First-principles data

Crystal; Space group; Case; Functional; Remark; Formation enthalpy [eV per atom]
C6H10INO2; P-1; -; rVV10; doubtful: the cell isn't fully relaxed; -0.4
Hg5S3Se2; Cm; -; rSCAN; doubtful: it includes the strain energy of another functional's geometry; -0.2
IrCo2CuAl4 intermetallic; R-3m; -; OFR2; doubtful: it includes the strain energy of another functional's geometry; -0.6
CoPtPd2Si5; P3m1; -; DFT-HSE06; doubtful: it includes the strain energy of another functional's geometry; -0.3
TiCr2AlC2; P63/mmc; -; DFT-PBEsol; -; -0.5
silver cadmium indium selenide AgCd2InSe4; Cm; -; PET-OMAD-S (machine-learned potential); -; -0.4
ordered NbSe0.75S1.25; Cm; Cm-ordered, unlike-pair fraction 50%; HSE06+D3(BJ); doubtful: it includes the strain energy of another functional's geometry; -1.1
rubidium iron selenide Rb2FeSe2; Ibam; -; DFT-HSE06; -; -1.1
As2 Au1 Cu1 O2 Se2; P-4m2; -; DFT-PBEsol; -; -0.3
Hf3WS6Se2; C2/m; -; rev-vdW-DF2; -; -1.3
Sr8Ir4Fe3Co intermetallic; R3m; -; SevenNet-0 (machine-learned potential); -; -0.1
C4 Hf3 O2 S2 Ti5; Pm; -; MACE-MPA-0 (machine-learned potential); -; -1.5